crystal  space group  method  calculated band gap [eV]
SnZnO2  P4mm  GW (G₀W₀@PBE)  2.20
ScAl$_{3}$O$_{6}$  R3  HSE  7.18
ordered Si$_{0.5}$Ge$_{2.5}$N$_{4}$  Pm  BLYP  2.60
ordered WS$_{0.5}$Se$_{0.75}$Te$_{0.75}$  P3m1  optB88-vdW  0.00